Ca$_{2}$Y$_{2}$AgAuTe$_{6}$ (Amm2)
functional: HSE06
theoretical energy band gap: 1.32 eV